Formula & Symmetry & Case & Functional & Remark & Result \\
\hline
MgCu$_2$P$_2$O$_8$ & P1 & - & AM05 & doubtful: the run may have ended in a false, metastable or unconverged electronic or spin state & largest spin moment on one atom 0.006 μB \\
La$_2$AuSb$_4$ & P-4m2 & - & vdW-DF-C09 & - & density of states within about 0.4 eV of the Fermi level 0.450 states/eV per atom \\
La$_2$GeI$_2$ & R-3m & 2D sheet, 2 layers thick & r2SCAN+D3(BJ) & - & electron effective mass 0.31 m_e \\
La$_2$OSe$_2$ & Cmc2$_1$ & - & SevenNet-l3i5 (machine-learned potential) & doubtful: it relaxed to a cell whose proportions differ from the given one's by over 8% & shear modulus (Hill average) 24.29 GPa; Young's modulus (Hill average) 64.51 GPa; Poisson's ratio (Hill average) 0.328; longitudinal speed of sound in a polycrystal 4.005 km/s; transverse speed of sound in a polycrystal 2.026 km/s; elastic Debye temperature 230.2 K \\